## Ga(NO2)(NO3)4 (space group I-4)
r2SCAN+rVV10 shifted to the HSE06 gap results
direct absorption edge (α = 1 μm⁻¹): 3.86 eV
calculated absorption threshold measured from the band-gap energy: 0.02 eV
direct absorption edge (α = 10 μm⁻¹): 6.29 eV
589 nm absorption coefficient due to k-conserving transitions: 0.00 per μm
photovoltaic efficiency limit of a 0.5 μm film from direct optical transitions: 0.1 %

## C6H2Br2ClF (space group P21/c)
r2SCAN+rVV10 shifted to the HSE06 gap results
direct absorption edge (α = 1 μm⁻¹): 4.82 eV
calculated absorption threshold measured from the band-gap energy: 0.15 eV
direct absorption edge (α = 10 μm⁻¹): 4.89 eV
589 nm absorption coefficient due to k-conserving transitions: 0.00 per μm
photovoltaic efficiency limit of a 0.5 μm film from direct optical transitions: 0.0 %

## Li3Sr2NbN4 (space group Pnnm)
r2SCAN shifted to the HSE06 gap results
direct absorption edge (α = 1 μm⁻¹): 3.22 eV
calculated absorption threshold measured from the band-gap energy: 0.08 eV
direct absorption edge (α = 10 μm⁻¹): 3.81 eV
589 nm absorption coefficient due to k-conserving transitions: 0.00 per μm
photovoltaic efficiency limit of a 0.5 μm film from direct optical transitions: 2.6 %

## Rb3TlIn2O6 (space group C2/m)
r2SCAN shifted to the HSE06 gap results
direct absorption edge (α = 1 μm⁻¹): 3.27 eV
calculated absorption threshold measured from the band-gap energy: 0.42 eV
direct absorption edge (α = 10 μm⁻¹): 3.93 eV
589 nm absorption coefficient due to k-conserving transitions: 0.00 per μm
photovoltaic efficiency limit of a 0.5 μm film from direct optical transitions: 2.3 %

## C15H15ClO6 (space group P21)
r2SCAN+rVV10 shifted to the HSE06 gap results
direct absorption edge (α = 1 μm⁻¹): 5.30 eV
calculated absorption threshold measured from the band-gap energy: 0.01 eV
direct absorption edge (α = 10 μm⁻¹): 5.42 eV
589 nm absorption coefficient due to k-conserving transitions: 0.00 per μm
photovoltaic efficiency limit of a 0.5 μm film from direct optical transitions: 0.0 %

## LiCaBiF6 (space group P-31c)
r2SCAN shifted to the HSE06 gap results
direct absorption edge (α = 1 μm⁻¹): 6.64 eV
calculated absorption threshold measured from the band-gap energy: 0.02 eV
direct absorption edge (α = 10 μm⁻¹): 6.86 eV
589 nm absorption coefficient due to k-conserving transitions: 0.00 per μm
photovoltaic efficiency limit of a 0.5 μm film from direct optical transitions: 0.0 %

## KLiTmF5 (space group P21/c)
r2SCAN shifted to the HSE06 gap results
remark: 4f levels left out
direct absorption edge (α = 1 μm⁻¹): 9.64 eV
calculated absorption threshold measured from the band-gap energy: 0.07 eV
direct absorption edge (α = 10 μm⁻¹): 10.58 eV
589 nm absorption coefficient due to k-conserving transitions: 0.00 per μm
photovoltaic efficiency limit of a 0.5 μm film from direct optical transitions: 0.0 %

## C5H6N2O4 (space group C2/c)
r2SCAN+rVV10 shifted to the HSE06 gap results
direct absorption edge (α = 1 μm⁻¹): 4.87 eV
calculated absorption threshold measured from the band-gap energy: 0.02 eV
direct absorption edge (α = 10 μm⁻¹): 5.03 eV
589 nm absorption coefficient due to k-conserving transitions: 0.00 per μm
photovoltaic efficiency limit of a 0.5 μm film from direct optical transitions: 0.0 %

## Cs2ZrI2Br4 (space group I4/mmm)
r2SCAN+rVV10 shifted to the HSE06 gap results
direct absorption edge (α = 1 μm⁻¹): 3.30 eV
calculated absorption threshold measured from the band-gap energy: 0.17 eV
direct absorption edge (α = 10 μm⁻¹): 3.48 eV
589 nm absorption coefficient due to k-conserving transitions: 0.00 per μm
photovoltaic efficiency limit of a 0.5 μm film from direct optical transitions: 2.3 %

## Zn3(PO4)2 (space group P21/c)
r2SCAN shifted to the HSE06 gap results
direct absorption edge (α = 1 μm⁻¹): 6.31 eV
calculated absorption threshold measured from the band-gap energy: 1.17 eV
direct absorption edge (α = 10 μm⁻¹): 7.27 eV
589 nm absorption coefficient due to k-conserving transitions: 0.00 per μm
photovoltaic efficiency limit of a 0.5 μm film from direct optical transitions: 0.0 %

## Cs2Dy2HfS6 (space group C2/m)
r2SCAN+rVV10 shifted to the HSE06 gap results
remark: 4f levels left out
direct absorption edge (α = 1 μm⁻¹): 3.62 eV
calculated absorption threshold measured from the band-gap energy: 0.71 eV
direct absorption edge (α = 10 μm⁻¹): 3.81 eV
589 nm absorption coefficient due to k-conserving transitions: 0.00 per μm
photovoltaic efficiency limit of a 0.5 μm film from direct optical transitions: 0.8 %

## Cs3Bi2Cl9 (space group P-3m1)
r2SCAN+rVV10 shifted to the HSE06 gap results
direct absorption edge (α = 1 μm⁻¹): 3.87 eV
calculated absorption threshold measured from the band-gap energy: 0.03 eV
direct absorption edge (α = 10 μm⁻¹): 4.17 eV
589 nm absorption coefficient due to k-conserving transitions: 0.00 per μm
photovoltaic efficiency limit of a 0.5 μm film from direct optical transitions: 0.1 %

## BaBeF4 (space group Pnma)
r2SCAN shifted to the HSE06 gap results
direct absorption edge (α = 1 μm⁻¹): 10.20 eV
calculated absorption threshold measured from the band-gap energy: 0.15 eV
direct absorption edge (α = 10 μm⁻¹): 10.75 eV
589 nm absorption coefficient due to k-conserving transitions: 0.00 per μm
photovoltaic efficiency limit of a 0.5 μm film from direct optical transitions: 0.0 %

## SeF (space group P1)
r2SCAN+rVV10 shifted to the HSE06 gap results
direct absorption edge (α = 1 μm⁻¹): 2.83 eV
calculated absorption threshold measured from the band-gap energy: 0.04 eV
direct absorption edge (α = 10 μm⁻¹): 2.87 eV
589 nm absorption coefficient due to k-conserving transitions: 0.00 per μm
photovoltaic efficiency limit of a 0.5 μm film from direct optical transitions: 6.5 %

## Cs2AlHF4 (space group P4/mmm)
r2SCAN shifted to the HSE06 gap results
direct absorption edge (α = 1 μm⁻¹): 6.32 eV
calculated absorption threshold measured from the band-gap energy: 0.75 eV
direct absorption edge (α = 10 μm⁻¹): 7.71 eV
589 nm absorption coefficient due to k-conserving transitions: 0.00 per μm
photovoltaic efficiency limit of a 0.5 μm film from direct optical transitions: 0.0 %

## hilgardite-type Ca2B5O9Br
r2SCAN shifted to the HSE06 gap results
direct absorption edge (α = 1 μm⁻¹): 7.55 eV
calculated absorption threshold measured from the band-gap energy: 0.57 eV
direct absorption edge (α = 10 μm⁻¹): 8.04 eV
589 nm absorption coefficient due to k-conserving transitions: 0.00 per μm
photovoltaic efficiency limit of a 0.5 μm film from direct optical transitions: 0.0 %

## Cs2KSr2Cl7 (space group I4/mmm)
r2SCAN+rVV10 shifted to the HSE06 gap results
direct absorption edge (α = 1 μm⁻¹): 6.26 eV
calculated absorption threshold measured from the band-gap energy: 0.17 eV
direct absorption edge (α = 10 μm⁻¹): 7.28 eV
589 nm absorption coefficient due to k-conserving transitions: 0.00 per μm
photovoltaic efficiency limit of a 0.5 μm film from direct optical transitions: 0.0 %

## C6H10N4O4 (space group P-1)
r2SCAN+rVV10 shifted to the HSE06 gap results
direct absorption edge (α = 1 μm⁻¹): 4.04 eV
calculated absorption threshold measured from the band-gap energy: 0.97 eV
direct absorption edge (α = 10 μm⁻¹): 4.08 eV
589 nm absorption coefficient due to k-conserving transitions: 0.00 per μm
photovoltaic efficiency limit of a 0.5 μm film from direct optical transitions: 0.8 %

## AgCoF5 (space group C2/m)
r2SCAN+U shifted to the HSE06 gap results
direct absorption edge (α = 1 μm⁻¹): 2.91 eV
calculated absorption threshold measured from the band-gap energy: 0.14 eV
direct absorption edge (α = 10 μm⁻¹): 3.45 eV
589 nm absorption coefficient due to k-conserving transitions: 0.00 per μm
photovoltaic efficiency limit of a 0.5 μm film from direct optical transitions: 5.4 %

## orthorhombic AgTaO3 (space group Cmcm)
r2SCAN shifted to the HSE06 gap results
direct absorption edge (α = 1 μm⁻¹): 3.35 eV
calculated absorption threshold measured from the band-gap energy: 0.08 eV
direct absorption edge (α = 10 μm⁻¹): 3.69 eV
589 nm absorption coefficient due to k-conserving transitions: 0.00 per μm
photovoltaic efficiency limit of a 0.5 μm film from direct optical transitions: 2.0 %

## Bi4V2O11 (space group P1)
r2SCAN shifted to the HSE06 gap with spin–orbit coupling results
direct absorption edge (α = 1 μm⁻¹): 3.81 eV
calculated absorption threshold measured from the band-gap energy: 0.03 eV
direct absorption edge (α = 10 μm⁻¹): 4.00 eV
589 nm absorption coefficient due to k-conserving transitions: 0.00 per μm
photovoltaic efficiency limit of a 0.5 μm film from direct optical transitions: 0.2 %

## Ag3RhF6 (space group P21/c)
r2SCAN shifted to the HSE06 gap results
direct absorption edge (α = 1 μm⁻¹): 3.89 eV
calculated absorption threshold measured from the band-gap energy: 0.87 eV
direct absorption edge (α = 10 μm⁻¹): 4.37 eV
589 nm absorption coefficient due to k-conserving transitions: 0.00 per μm
photovoltaic efficiency limit of a 0.5 μm film from direct optical transitions: 0.5 %

## Be2(BO3)(OH) (space group Pbca)
r2SCAN shifted to the HSE06 gap results
direct absorption edge (α = 1 μm⁻¹): 8.40 eV
calculated absorption threshold measured from the band-gap energy: 0.62 eV
direct absorption edge (α = 10 μm⁻¹): 9.33 eV
589 nm absorption coefficient due to k-conserving transitions: 0.00 per μm
photovoltaic efficiency limit of a 0.5 μm film from direct optical transitions: 0.0 %

## Pb3P6O6N8 (space group P-3)
r2SCAN shifted to the HSE06 gap results
direct absorption edge (α = 1 μm⁻¹): 4.94 eV
calculated absorption threshold measured from the band-gap energy: 0.92 eV
direct absorption edge (α = 10 μm⁻¹): 5.32 eV
589 nm absorption coefficient due to k-conserving transitions: 0.00 per μm
photovoltaic efficiency limit of a 0.5 μm film from direct optical transitions: 0.0 %